monoclinic WMoS3Se (Cm), strained +2.25% in shear between [001] and [010] by GFN1-xTB (tight binding) (remark: doubtful: it relaxed to a cell whose proportions differ from the given one's by over 8%) -> energy relative to the unstrained cell 1.928 meV/atom, shear stress 1.560 GPa
monoclinic In5AlN4P2 (Cm) by PET-OMat-S (machine-learned potential) -> volume 18.0 Å³/atom
rhombohedral hafnium zirconate (R-3m), at 6 GPa by AM05 -> volume 10.5 Å³/atom
orthorhombic La3NbO7 (Cmcm), [100] axis strained uniaxially by -2.4% by GGA-PBEsol -> hole mass (harmonic mean over directions) 2.325 m_e